DFT results

We ran r2SCAN+U on double perovskite Ba2ScSbO6 and found that its volume is 14 Å³/atom.
We ran r2SCAN's bands fitted to HSE06's (with spin-orbit coupling) on half-Heusler TiPdSn (F-43m) and found that its band gap of the bands used, in HSE06 with spin-orbit coupling is 0.71 eV.
When Li3Sr3Ni4N4(101) (Immm) is calculated with r2SCAN, the surface energy is 0.9 J/m2.
When VReO4 (Cmmm) (double counting: following, bands: r2scan, kelvin: 600, wavelength: 633) is calculated with r2SCAN+DMFT at 600 K with no U on the anions, paramagnetic, from the conductivity under 0.5 eV, the plasma energy of the conductivity under 0.5 eV by DMFT is 4.15 eV.
We ran anisotropic Eliashberg theory in r2SCAN on YZr4N4 (I4/m) and found that its superconducting temperature by anisotropic Eliashberg theory in r2SCAN, with any correction for spin-orbit coupling is 5.8 K.
When BaAgIn4 (Cmcm) is calculated with r2SCAN, the shear modulus is 22 GPa and the Young's modulus is 57 GPa.
When CdBe4Te5 (I-4) is calculated with HSEsol, the calculated least direct gap is 3.19 eV, the calculated band gap with spin-orbit coupling is 2.41 eV, the density is 5.47 g/cm³ and the energy above competing phases is 25 meV/atom.
We ran r2SCAN on Sr3Zr2O7 (I4/mmm) and found that its formation energy is -3.5 eV/atom.
We ran r2SCANh on ZnAlAsSe (R3m) and found that its formation energy is -0.8 eV/atom.
When AgSbSe (Pnma) is calculated with r2SCAN, the formation energy is -0.1 eV/atom.
When ZnMnFe4O8 (F-43m) is calculated with r2SCAN+U, the bulk modulus is 178 GPa.
When SrGeSe2 (P21/c) is calculated with HSE06, the calculated band gap is 2.1 eV.
When MgZn4Te5 (I-4m2) is calculated with r2SCAN+rVV10, the bulk modulus is 49 GPa.
When Pb3Sn (P-4m2) is calculated with r2SCAN+rVV10, from the optical spectrum, the plasma energy of the free electrons is 3.05 eV.
When CaCu10Zn2 (Fmmm) is calculated with isotropic Eliashberg theory in r2SCAN, the superconducting temperature by isotropic Eliashberg theory in r2SCAN, with any correction for spin-orbit coupling is 0.0 K.
When Ti5Au2C3 (R-3m) is calculated with r2SCAN, the density is 8.47 g/cm³, the energy above competing phases is 14 meV/atom, the cohesive energy is 6.11 eV/atom and the states at Fermi level is 0.69 per eV per atom.
We ran r2SCAN on Fe5Co(112) (P4/mmm) and found that its work function is 4.1 eV.
We ran r2SCAN on ScPtBi (F-43m) and found that its bulk modulus is 110 GPa.
We ran HSE06 on SrSiO3 (P-1) and found that its calculated least direct gap is 6.19 eV.
We ran r2SCAN on Sc2GeSe(001) (I41/amd) and found that its surface energy is 0.8 J/m2.
When KLiS(10-11) (P63/mmc) is calculated with r2SCAN (remark: may be polar), the surface energy is 0.7 J/m2.
When MgHgTe2 (I-42d) (temperature: 300) is calculated with Boltzmann equation in r2SCAN+rVV10, the mean lattice thermal conductivity at 300 K by the Boltzmann equation in r2SCAN is 0.68 W/(m K), the lattice thermal conductivity in its worst direction at 300 K by the Boltzmann equation in r2SCAN is 0.66 W/(m K), the ratio of the best direction's lattice thermal conductivity to the worst's at 300 K by the Boltzmann equation in r2SCAN is 1.10 and the mean width of the phonons, as a share of their frequency, in r2SCAN with dispersion forces at 300 K is 5.0 %.
We ran r2SCAN on AgSe2 (Pnnm) and found that its formation energy is -0.1 eV/atom.
As measured, LiZnSb (P63mc) has a density of 5.222 g/cm³ (GaGeLi type). When hexagonal LiZnSb (P63mc) is calculated with r2SCAN, the density is 5.31 g/cm³, the energy above competing phases is -45 meV/atom and the cohesive energy is 2.32 eV/atom.
When In4Sb3As (P-43m) is calculated with r2SCAN+rVV10, the width of the hyperbolic range of photon energy is 0.00 eV, the chroma C* is 1, the lightness L* is 69, the redness a* is 1, the yellowness b* is 1 and the share of sunlight that a flat surface absorbs is 61 %.
We ran r2SCAN+rVV10 on AgInSeS(011) (I212121) and found that its surface energy is 0.5 J/m2.
When Ag2SiTe2S (Cmc21) is calculated with r2SCAN+rVV10, the ratio of r2SCAN's gap to the mean electron mass is 4.05 eV/mₑ.
When LaIr2Zn2 (P4/mmm) is calculated with r2SCAN, intrinsic part, bands filled at 300 K, the spin Hall conductivity in r2SCAN with the spin along its own flow is 358 ħ/e S/cm and the spin Hall conductivity in r2SCAN is 632 ħ/e S/cm.
We ran r2SCAN on Ti2Ni-type Mg2Pd and found that its width of the hyperbolic range of photon energy is 0.00 eV, its least plasma energy over polarisations is 4.45 eV, its ratio of the second-greatest to the greatest of the three principal plasma energies is 1 and its contrast of the reflectance between polarisations at 633 nm is 0 points.
When LiInSnO4 (Imma) is calculated with HSE06, the volume is 13 Å³/atom.
When HgFe2O4 (Fd-3m) is calculated with Boltzmann equation in r2SCAN+U (remark: without scattering by spins), the ratio of the best direction's lattice thermal conductivity to the worst's at 300 K by the Boltzmann equation in r2SCAN+U is 1.00, the lattice thermal conductivity in its worst direction at 300 K by the Boltzmann equation in r2SCAN+U is 3.87 W/(m K) and the mean lattice thermal conductivity in r2SCAN+U at 300 K is 3.87 W/(m K).
We ran r2SCAN on V7Co6 (R-3m) and found that its largest atomic moment is 0.93 μB, its magnetisation is 0.00 T, its size of the spin polarisation at Fermi level is 0.00 % and its lead of parallel spins over the best other order is -9 meV per magnetic atom.